| Crystal | Case | Method | Remark | QCC C_Q for Zn-67 [MHz] | Asymmetry parameter η of the electric field gradient tensor |
|---|---|---|---|---|---|
| non-crystalline InGaZnO4 | Zn atom (bonded to 5 O; 3.78 Å from the defect) at an O vacancy (charge 0; the missing O was bonded to 3 In and 1 Ga; nearest metals Ga at 1.8 Å, In at 2.0 Å, In at 2.3 Å, In at 2.6 Å and Ga at 3.6 Å) | r2SCAN | such values missed their lab check; a learned potential made the glass; it may ionize in a larger cell; the sign means little, as η is near 1 | -13.6 | 0.92 |